First-principles data

trigonal HfZr₃Se₆Te₂ in P3m1, trigonal, neutral Se interstitial (Seᵢ), 36-site supercell, all Δμ = 0 relative to the elemental phases | r2SCAN meta-GGA (remark: doubtful: it includes the strain energy of another functional's geometry) | formation enthalpy 1.81 eV
cubic Mn₈Co₃NiAl₄ in P4̄3m, cubic | PET-OMat-S (machine-learned potential) | Voigt–Reuss–Hill shear modulus 93.69 GPa | polycrystalline Young's modulus (Hill) 225.8 GPa | maximum zone-centre phonon frequency ω_max of the modelled cell 374.0 cm-1 | VRH Poisson's ratio 0.205 | polycrystalline longitudinal sound velocity 6.035 km s⁻¹ | transverse sound velocity vt of the polycrystalline aggregate 3.677 km s⁻¹
tetragonal Cd₂SnS₄ in I4̄, tetragonal | HSE06 hybrid DFT | formation enthalpy -0.58 eV per atom
tetragonal La₄Cu₆ZnCdSn₈ in I4̄2m, tetragonal | MS2 | DOS near EF (about ±0.4 eV) 0.289 states/eV per atom | mixing energy relative to La₂Cu₃ZnSn₄ and La₂Cu₃CdSn₄ in the P4̄m2 structure 0.914 meV/atom